Simulation summary

cubic LiCu₂Si (Fm3̄m, cubic); PBEsol + Boltzmann transport with electron-phonon scattering (remark: the same calculation in r2SCAN missed its lab check on Hall coefficients for a constant mean free path); ordinary low-field Hall coefficient R_H at 295 K (negative for electrons): 1.44 ×10⁻¹⁰ m³/C; phonon-limited Hall mobility μ_H at 295 K: 28 cm²/Vs
gas-phase reaction SiCl3(acac) → SiCl2(acac) + Cl, acac: acetylacetonato; ωB97M(2)//PBE0-D3(BJ); bond dissociation enthalpy at 298 K: 284.7 kJ/mol